crystal, symmetry, case, theory, result
HfAs2O7, "P6_3/m, no. 176", -, "a calculation of effective masses (r²SCAN on HSE06's structure, without spin-orbit coupling)", energy separation to the next band at the valence band maximum 0.00 eV
BiSr2BaF4, "P4/mmm, no. 123", (101) surface, r2SCAN, specific surface energy 0.37 J m⁻²